Calculated properties

| Compound | Case | Theory | Remark | Calculated mean energy of the minority-spin In p level in the gap (above the valence band edge) [eV] | Calculated bottom of the minority-spin In p level in the gap (above the valence band edge) [eV] | Calculated top of the minority-spin In p level in the gap (above the valence band edge) [eV] | Filling of the minority-spin In p level in the gap [%] | Share on In of the minority-spin In p level in the gap [%] |
|---|---|---|---|---|---|---|---|---|
| zinc-blende SiC (3C, F-43m) containing 4.5×10²⁰ In atoms/cm³ in place of 0.926% of the C atoms | periodic neutral impurities, r2SCAN lattice of the undoped host, spin-orbit coupling neglected | TASK on r2SCAN geometries | not checked against measurements | 1.62 | 1.56 | 1.68 | 67 | 31 |